First-principles data

compound & system & method & remark & transition-state energy relative to that on the clean surface, both referenced to the gas phase [eV] \\
\hline
reaction H2* → 2 H* on Ru(0001) precovered with 1.9 dmpd per nm² & 1.59 nm² cell, dmpd: 2,4-dimethylpentadienyl & RPBE//rev-vdW-DF2 & the clean surface's cell may differ in width & 0.28 \\